Computed values

TiNb2Ru3 (space group P4/mmm), (101) surface, 11.6 Å film | r2SCAN | surface energy σ 2.58 J m-2
(101) Ta₄VMo surface (space group P4/mmm, #123), 12.1-Å-thick slab | r²SCAN+SOC (remark: doubtful: it includes the strain energy of another functional's geometry) | surface energy σ 3.06 J m-2
Cs4KAu5 (space group P4/mmm), (110) surface, 8.8 Å film | PET-MAD-S 1.6+D3(BJ) (machine-learned potential) | surface energy σ 0.32 J m-2
(010) Cs₂Al₂P₂S surface (space group C2/m, #12), 7.9-Å-thick slab | r2SCAN | surface energy σ 0.45 J m-2
(100) La₃Bi₂Te surface (space group Immm, #71), 9.2-Å-thick slab | PET-OMAD-S (machine-learned potential) | surface energy σ 0.67 J m-2
(110) TiMn₂Sb surface (space group Fm-3m, #225), 4.2-Å-thick slab | BEEF-vdW (remark: doubtful: it includes the strain energy of another functional's geometry) | surface energy σ 1.42 J m-2
(010) CaLaAgTe₃ surface (space group P2₁/m, #11), 6.5-Å-thick slab | SevenNet-l3i5+D3(BJ) (machine-learned potential) | surface energy σ 0.91 J m-2
(101) Fe₂CoB₂ surface (space group P4/mbm, #127), 7.6-Å-thick slab | PBEsol | surface energy σ 3.26 J m-2